When a gain peak (mostly the Ge-H stretch of GeH bonded to Ge and two Si) in the infrared difference spectrum (after less before, reacting groups only, field normal to the surface, 20 cm-1 line width) of the step SbH3(g) → SbH2* + H* (at the two atoms of one dimer (bare Ge and bare Ge)) on otherwise H-passivated Si(001)-(2×1) surface (2.4 nm² cell) is calculated with r2SCAN+rVV10 (remark: not checked against measurements; this method's intensities are noisy on Si and Ge, and weak ones by twofold or more; the product may have lower forms), the IR intensity increase ΔI per cell, as one line of the same peak height is 21 km/mol.